DFT results

Within PBE+D3(BJ), a free-standing 2D crystal of BiSbTe3 is found to have an E_form of -0.1 eV/atom.
Li3PSe2S2 (Fmm2) (superlattice with 1/1 periodicity) was studied in GGA-PBE, where its E_form equals -0.9 eV/atom.
Ti4CN (I-4m2) was studied in DFT-LDA, where its E_form equals -1.1 eV/atom.
BaSrAl8 intermetallic (P4/mmm) (superlattice with 1/1 periodicity) was studied in AM05 (remark: doubtful: it includes the strain energy of another functional's geometry), where its E_form equals -0.2 eV/atom.
Within GGA-PBE, PdCuSn2 intermetallic (Pmma) is found to have an E_form of -0.2 eV/atom.
Within PBE+D3(BJ), SnTiSe2S2 (P3m1) (superlattice with 4/4 periodicity) is found to have an E_form of -0.8 eV/atom.
MnCuCdAl intermetallic (P4mm) was studied in GGA-PBEsol, where its E_form equals 0.0 eV/atom.
In2PSb (P-4m2) was studied in GGA-PBEsol (remark: doubtful: it includes the strain energy of another functional's geometry), where its E_form equals -0.1 eV/atom.